Calculated properties

When orthorhombic K3PdHg2 (Pnma) is calculated with r2SCAN, the total magnetic moment per atom is 0.00 μ_B/atom.
We ran r2SCAN on the (0 0 1) facet of tetragonal Y5AuTe4 (I4/m) (remark: on (001), C next to Y, H to Au and Y) and found that its activation barrier Ea for CH4(ads) dissociation calculated with the r2SCAN functional is 1.06 eV, its r2SCAN E_act for surface dissociation of CH4 (gas-phase initial state) is 0.886 eV, its adsorption energy ΔE_ads of CH4 dissociated into neighboring fragments, calculated with r2SCAN is -0.05 eV and its r2SCAN transition-state energy for CH4 dissociation is 0.89 eV.